Simulation summary

r2SCAN meta-GGA run on Fe3Ni6Zn in P21/m finished: E_form = -0.11 eV per atom